DFT results

amorphous GaZnO_x (Ga/Zn = 1/1), nearest metal to an H on metal at interstitial H (charge -1) by LAK ΔSCF on r2SCAN geometries (remark: not checked against measurements; a learned potential made the glass; some sites aren't minima in HSE06; some sites include a lasting rearrangement of the glass; most sites probably have a lower form) => Zn 2p binding energy shift scatter (1σ, 25 sites where the selected atom is Zn) 0.31 eV
a-InGaZnO4 obtained at a quenching rate of 270 K ps⁻¹, metal with a share of the trapped electrons at an O vacancy holding one H (charge -1; with two electrons trapped on metals) by r2SCAN ΔSCF (remark: not checked against measurements; a learned potential made the glass; most sites may ionize in a larger cell; most sites include a lasting rearrangement of the glass; most sites are probably less stable than at charge +1) => Zn 2p binding energy shift scatter (1σ, 11 sites where the selected atom is Zn) 0.43 eV
a-In–Ga–Zn–O with cation ratio In:Ga:Zn = 4:2:3, nearest metal to an H on metal at an O vacancy holding one H (charge -1; with two electrons trapped on metals) by LAK ΔSCF on r2SCAN geometries (remark: not checked against measurements; a learned potential made the glass; most sites may ionize in a larger cell; most sites are probably less stable than at charge +1) => Zn 2p binding energy shift scatter (1σ, 8 sites where the selected atom is Zn) 0.19 eV
amorphous GaZnO_x (Ga/Zn = 1/2), metal atom (of those within 4 Å) whose 1s level changes most at interstitial H (charge +1) by LAK ΔSCF on r2SCAN geometries (remark: not checked against measurements; a learned potential made the glass; some sites include a lasting rearrangement of the glass) => Zn 2p binding energy shift scatter (1σ, 17 sites where the selected atom is Zn) 0.40 eV